Computed values

crystal	space group	system	functional	result
AgGaSbCl(112̄0) slab	R3m	4.4 Å thick film	HSE06+D3(BJ)	electron affinity χ 3.15 eV
MgSnPbBr6	P312	-	PET-MAD-S 1.6+D3(BJ) (machine-learned potential)	E_f -1.32 eV atom⁻¹
GeSb₂SeTe₃	R3m	-	rev-vdW-DF2	cell volume per atom 29.7 Å^3/atom
MgCdSe₂(100) slab	Pmn2₁	8.5 Å thick film	GGA-PBEsol	electron affinity χ 4.04 eV
MgV₂O₆(010) slab	C2/m	5.2 Å thick film	CHGNet 0.3.0 (machine-learned potential)	surface energy σ 0.23 J/m2
Hf₂NP	R3̄m	neutral Hf monovacancy, 28-atom host supercell	GGA-PBE	mean outward displacement of first-shell atoms from the defect site 0.127 Å; maximum change in position of a host atom 0.128 Å
ReW₂MoTe₈	Pm	-	PBE+D3(BJ)	average distance d_avg from W to the 8 nearest atoms 2.781 Å; average distance d_avg from Re to the 8 nearest atoms 2.769 Å
GeSb₂Se₂Te₂	R3m	neutral Te monovacancy (3-fold site), 28-atom supercell, elemental reference states	rev-vdW-DF2	formation energy 1.95 eV